Crystal & Space group & Case & Theory & Remark & Result \\
\hline
Ag4GaAl7 & R3m & - & PBEsol & - & D(E) averaged from about 0.4 eV below to about 0.4 eV above E$_{F}$ 0.303 states/eV per atom \\
ordered Mg$_{0.25}$Zn$_{0.75}$Te & Pmm2 & - & PBE & doubtful & static k value 11.0 \\
Ge$_{2}$ZnO$_{3}$ & P4mm & - & rev-vdW-DF2 & - & CBM effective mass 0.53 m_0 \\
HfTaNi2 & P4/mmm & - & PBEsol & - & cell parameter a 3.080 Å; c lattice constant 6.266 Å; crystallographic density D$_{x}$ 13.32 g/cm3; mean nearest-neighbour distance 2.635 Å \\
Sn2GeSiO8 & Cmm2 & +1% biaxial strain in the (001) plane & MACE-MPA-0 (machine-learned potential) & - & V/N 10.8 Å3/atom \\
Ge$_{2}$BiScS$_{5}$ & P3m1 & on the lattice of Ge2BiGaS5 & GW (G₀W₀@PBE) & - & computed band gap E$_{g}$ 1.06 eV \\
Mo$_{4}$Se$_{3}$ & R-3m & - & PBE+D3(BJ) & - & V/N 16.8 Å3/atom \\
Ca$_{2}$SrPBi & P4/mmm & - & PBE & doubtful & D(E) averaged from about 0.2 eV below to about 0.2 eV above E$_{F}$ 0.050 states/eV per atom \\